Calculated properties

LDA run on MnFe3Co4Ni8 (space group No. 25) finished: mean density of states in a window of roughly ±0.4 eV centred on E_F = 1.129 states/eV per atom, spin polarization near the Fermi level = -13.85 %, maximum local spin moment = 2.806 Bohr magnetons
BEEF-vdW run on NiCuIn3 (space group No. 156) finished: mean density of states in a window of roughly ±0.4 eV centred on E_F = 0.275 states/eV per atom
SCAN run on CaZn2Al2 (space group No. 129) finished: mean density of states in a window of roughly ±0.4 eV centred on E_F = 0.319 states/eV per atom
LDA run on Ti8C4N3O (space group No. 166), neutral vacant Ti site (Vac_{Ti}) (next to 3 C and 3 N), 32-atom simulation cell finished: mean density of states in a window of roughly ±0.4 eV centred on E_F = 0.295 states/eV per atom
r2SCAN run on Ti6RuCu5 (space group No. 99), neutral vacant Ti site (Vac_{Ti}) (site 6 of 6), 48-atom simulation cell finished: mean density of states in a window of roughly ±0.4 eV centred on E_F = 0.677 states/eV per atom
HSE06 run on RhIr2Te6 (space group No. 12), Bi incorporated on the Te sublattice (Bi_{Te}) (next to 3 Ir), 8.33% Bi substitution finished: mean density of states in a window of roughly ±0.4 eV centred on E_F = 0.230 states/eV per atom
GAM run on Pd2SnSe3 (space group No. 147) finished: mean density of states in a window of roughly ±0.4 eV centred on E_F = 0.511 states/eV per atom
HSE06 run on FeRh3Al2 (space group No. 123) finished: mean density of states in a window of roughly ±0.4 eV centred on E_F = 0.264 states/eV per atom, spin polarization near the Fermi level = -33.53 %, maximum local spin moment = 3.716 Bohr magnetons
HSE06 run on gray tin (Sn), substitutional Co (Co_{Sn}), 1 out of 32 (remark: doubtful) finished: mean density of states in a window of roughly ±0.4 eV centred on E_F = 0.201 states/eV per atom, spin polarization near the Fermi level = 27.62 %, net spin magnetisation per cell = 2.111 Bohr magnetons
HSE06 run on LaMnRuP2 (space group No. 119), neutral P interstitial (P_{i}), 25-atom simulation cell finished: mean density of states in a window of roughly ±0.4 eV centred on E_F = 0.404 states/eV per atom
revTPSS run on A15 Cr3Rh (space group Pm-3n) finished: mean density of states in a window of roughly ±0.4 eV centred on E_F = 1.435 states/eV per atom
MS-PBEl run on Pd3Ge (space group No. 140), Ag incorporated on the Pd sublattice (Ag_{Pd}) (13-fold site), 1 out of 24 finished: mean density of states in a window of roughly ±0.4 eV centred on E_F = 0.298 states/eV per atom